DFT results

- loss of one H atom from adsorbed HCOOH to the Ru(0001) surface, leaving COOH* and H*, at a CO precoverage of 5.9 per nm², 1.02 nm² cell: harmonic transition-state theory on rev-vdW-DF2 (remark: this method missed its lab check on clean surfaces' barriers; the barrier may be too high, as the path starts above the reactants' lowest state; any barrier to entering the layer is left out) log10 of the reactive sticking coefficient at 300 °C, neglecting site blocking by the layer -0.1